According to MACE-MPA-0 (machine-learned potential), Na2TiSe3 in Imm2 has a volume of 31.1 Å³/atom.
At the DFT-PBEsol level, RhIr2Al4 in R-3m shows a lowest optical phonon at the zone centre (negative if imaginary) of 90.37 cm⁻¹, a resistivity from phonons at 300 K (in the basal plane) of 10.77 μΩ cm, a resistivity from phonons at 300 K (along c) of 21.16 μΩ cm, an electron-phonon coupling constant λ of 0.382 and an electrons' mean free path at 300 K of 10.07 nm.